Computed values

Calculations on lanthanum palladium silicide (LaPdSi) (P-6m2, no. 187) (-1.2% [1-100] uniaxial strain) with r²SCAN yield a mean strain normal to the load axis of 0.482 %. With r²SCAN, we obtain for titanium oxide (Ti6O) (P-31m, no. 162) (+2.4% [0001] uniaxial strain) a mean strain normal to the load axis of -0.513 %. With r²SCAN, we obtain for indium gallium aluminum oxide (InGaAl2O6) (R-3, no. 148) (-1% [0001] uniaxial strain) a mean strain normal to the load axis of 0.152 %. Calculations on titanium (Ti) (P6/mmm, no. 191) (-0.75% [0001] uniaxial strain) with r²SCAN yield a mean strain normal to the load axis of 0.133 %. Calculations on Mg2CdZnO4 (P-4m2) (-0.5% uniaxial strain along [001]) with r²SCAN yield a mean strain normal to the load axis of 0.219 %. Calculations on HfO2 (P42/nmc) (+3% uniaxial strain along [001]) with HSE yield a mean strain normal to the load axis of -0.258 %. Calculations on sudovikovite (platinum diselenide) (+0.5% [11-20] uniaxial strain) with r²SCAN+D3(BJ) yield a mean strain normal to the load axis of -0.302 %. Calculations on Al2PSb (P3m1, no. 156) (+3% [11-20] uniaxial strain) with r²SCAN yield a mean strain normal to the load axis of -0.711 %. With HSE, we obtain for InFeB2O6 (R-3, no. 148) (-2% [11-20] uniaxial strain) (remark: not the ground state) a mean strain normal to the load axis of 0.686 %. Calculations on indium gallium nitride (InGaN2) (P3m1, no. 156) (-3% [0001] uniaxial strain) with r²SCAN yield a mean strain normal to the load axis of 0.845 %. With r²SCAN+D3(BJ), we obtain for 1T-zirconium ditelluride (+3% [11-20] uniaxial strain) a mean strain normal to the load axis of -0.647 %. Calculations on Ti3S3Se2Te (R3, no. 146) (+2.4% [0001] uniaxial strain) with r²SCAN+D3(BJ) yield a mean strain normal to the load axis of -0.131 %. With r²SCAN, we obtain for Mg3BN3 (P4/mmm) (-2.4% uniaxial strain along [001]) a mean strain normal to the load axis of 0.436 %. Calculations on SnGe3 (P3m1) (-2% uniaxial strain along [11-20]) with r²SCAN yield a mean strain normal to the load axis of 0.389 %. With r²SCAN, we obtain for chalcopyrite silver aluminium sulfide (+2% [001] uniaxial strain) a mean strain normal to the load axis of -0.793 %. Calculations on CdI2-type VI2 (P-3m1) (+3% uniaxial strain along [1-100]) with HSE06+D3 yield a mean strain normal to the load axis of -0.754 %. Calculations on MoV2S6 (R-3) (+2.4% uniaxial strain along [11-20]) with rVV10 yield a mean strain normal to the load axis of -0.630 %. Calculations on SnSi2Ge3 (I-4m2, no. 119) (-2% [001] uniaxial strain) with r²SCAN yield a mean strain normal to the load axis of 0.574 %. Calculations on scandium gallium aluminum nitride (ScGaAl2N4) (P3m1, no. 156) (-1% [0001] uniaxial strain) with r²SCAN yield a mean strain normal to the load axis of 0.262 %. With r²SCAN, we obtain for barium calcium germanide (BaCa3Ge8) (R32, no. 155) (-1.5% [0001] uniaxial strain) a mean strain normal to the load axis of 0.350 %. Calculations on indium aluminum nitride (InAl2N3) (I-4m2, no. 119) (+3% [110] uniaxial strain) with r²SCAN yield a mean strain normal to the load axis of -1.023 %. Calculations on zirconium platinum sulfide (Zr2PtS6) (P-3m1, no. 164) (+1% [1-100] uniaxial strain) with HSE06+D3 yield a mean strain normal to the load axis of -0.201 %. With r²SCAN, we obtain for Sn3Si7 (I-4m2) (+3% uniaxial strain along [110]) a mean strain normal to the load axis of -0.821 %. With r²SCAN, we obtain for magnesium zinc oxide (Mg3ZnO4) (P3m1, no. 156) (+1% [0001] uniaxial strain) a mean strain normal to the load axis of -0.261 %. Calculations on hexagonal lithium peroxide (-1% [11-20] uniaxial strain) with r²SCAN yield a mean strain normal to the load axis of 0.198 %. Calculations on LaRu2Si2N (I4/mmm, no. 139) (+3% [110] uniaxial strain) with r²SCAN yield a mean strain normal to the load axis of -0.872 %. Calculations on GaAl3AsSb3 (R3m, no. 160) (-3% [1-100] uniaxial strain) with r²SCAN yield a mean strain normal to the load axis of 0.743 %. With r²SCAN, we obtain for In5Ga2Sb3As4 (R3m, no. 160) (-2.4% [0001] uniaxial strain) a mean strain normal to the load axis of 0.578 %. Calculations on Rb2TeO2F4 (I4/m) (-0.8% uniaxial strain along [001]) with r²SCAN yield a mean strain normal to the load axis of 0.213 %. Calculations on indium scandium aluminum nitride (InScAl3N5) (R3m, no. 160) (+1.2% [0001] uniaxial strain) with r²SCAN yield a mean strain normal to the load axis of -0.251 %. Calculations on hafnium titanium oxide (Hf2Ti2O) (P4/mmm, no. 123) (-1% [110] uniaxial strain) with r²SCAN yield a mean strain normal to the load axis of 0.220 %. With r²SCAN+rVV10, we obtain for LiMn3S4F2 (P-3m1, no. 164) (-2% [11-20] uniaxial strain) a mean strain normal to the load axis of 0.711 %.